First-principles data

Compound, Symmetry, Case, Theory, Remark, "Equilibrium vacancy-mechanism diffusion activation energy Q, measured from its lowest-energy site [eV]"
Zr, "P63/mmc, No. 194", solute Cd atoms, optB86b-vdW on r2SCAN geometries, the same calculation in r2SCAN missed its lab check on differences between solutes, 2.85
Au, Fm-3m, dissolved Ir, PBEsol on r2SCAN geometries, the same calculation in r2SCAN missed its lab check on differences between solutes, 2.37
Hf, "P63/mmc, No. 194", solute In atoms, r²SCAN, this method missed its lab check on differences between solutes, 3.50
Ti, P63/mmc, dissolved Be, RPBE on r2SCAN geometries, the same calculation in r2SCAN missed its lab check on differences between solutes, 3.01